Simulation summary

When Hg3BeS4 (I-42m) is calculated with derived from HSE06, and from the study of doping limits (r2SCAN, against HSE06's band edges), the Fermi energy range ΔEF between the two doping limits is 1.51 eV.
We ran r2SCAN+rVV10 on the (01-12) surface plane of Sc2C (P-3m1) and found that its workfunction is 3.1 eV.
When the (100) surface plane of GeSbSe (C2/m) is calculated with the study of adsorption in HSE06+D4 (starting from r2SCAN+rVV10's structures), the HSE06-D4 Ead of O is 1.08 eV, the HSE06-D4 Ead of S is 0.85 eV and the HSE06+D4 adsorption energy difference (O minus S) is 0.226 eV.
We ran the study of adsorption in HSE06 (starting from r2SCAN+rVV10's structures) on the (102) surface plane of Hg3BeTe4 (I-42m) (slab: large) and found that its adsorption energy E_ads of CO calculated with the HSE06 hybrid functional is -0.62 eV.